rhombohedral Ni3AuSb8 (space group R-3, No. 148) by PET-OMat-S (machine-learned potential) (remark: without LO-TO splitting) → highest zone-center phonon frequency 228 cm⁻¹
scheelite-type BaMoO4 by r²SCAN → lattice constant a 5.616 Å, lattice constant c 12.75 Å [experiment: a = 5.62, c = 12.82 Å (scheelite, X-ray diffraction)]
tetragonal Pd2AuIn (space group P4/mmm, No. 123), neutral gold vacancy (V_Au), simulation box of 32 atoms by HSE06 → density of states within about 0.4 eV of the Fermi level 0.194 states/eV per atom
tetragonal Ca2Mg3La(110) (space group P4/mmm, No. 123), 11.0 Å slab by PBEsol → density of states within about 0.2 eV of the Fermi level 1.085 states/eV per atom